PBEsol ΔSCF on r2SCAN+rVV10 geometries run on bare C54-TiSi2(001), C atom (bonded to H and 3 F) of intact adsorbed CHF3, coverage 0.64 per nm² (remark: not checked against measurements; the thin slab distorts; the surface is metastable, as it has a lower form) finished: C 1s CLS after adding the surface's pre-adsorption work function (ref. C bonded to H and 3 F in CHF₃ gas) = -2.72 eV
HSE06 run on sinoite (Si₂N₂O), O vacancy (V_O), charge +1, spin 1/2, about Cs symmetry, nucleus: O with 2 Si at 1.62 to 1.63 Å, 3.68 Å from the atom with the most spin, mean of 2 alike (remark: this charge is never the stable one) finished: a_iso(¹⁷O) = -3.03 MHz, anisotropic ¹⁷O hyperfine coupling constant b (A∥ = a + 2b) = -0.40 MHz, ¹⁷O quadrupolar coupling constant C_Q = -5.40 MHz, EFG asymmetry (V_xx − V_yy)/V_zz = 0.07, Voronoi atomic spin population ρ = 0.002 electrons, integrated p spin density inside the atomic PAW sphere = 0.002 electrons
LDA run on Y-substituted polar orthorhombic Hf₀.₅Zr₀.₅O₂ with Y on 6.25% of cation sites and 1.56% of the O sites vacant to compensate it, film orientation (111), biaxial strain 0%, alloy model: one Hf₁₅Zr₁₅Y₂O₆₃ SQS, domain state: single, tensor axes: 1 = long axis, 3 = P direction from the fluorite reference (remark: not checked against measurements) finished: effective piezoelectric coefficient d33,f of a clamped film along the film normal = -1.50 pm/V
RPBE-D3//r2SCAN+rVV10 run on ZnEt2 adsorbed on amorphous Si3N4 with 4.3 NH2 and 4.3 NH per nm², adsorbed without dissociation, 0.43/nm² (remark: not checked against measurements; one small patch, and a learned potential made the glass; the surface is metastable, as it has a lower form) finished: adsorption energy E_ads (negative = exothermic) = -1.00 eV